## Zr:MgZnO₂ (Pmc2₁) at [Zr] = 6.6×10²⁰ cm⁻³, i.e. 3.12% of the Mg sites, ordered alloy, periodic array of neutral dopants, at the undoped r2SCAN lattice, no spin-orbit coupling
LAK on r²SCAN geometries results
remark: not checked against measurements
Ē_d − E_V of the lowest Zr d level in the CB: 4.74 eV
bottom of the lowest Zr d level in the conduction band, above the valence band edge: 4.67 eV
upper edge of the lowest Zr d-derived band in the conduction band, above the VBM: 4.82 eV
lowest CB Zr d level occupation: 0.0 %
PDOS weight on Zr of the lowest Zr-d conduction-band level: 65 %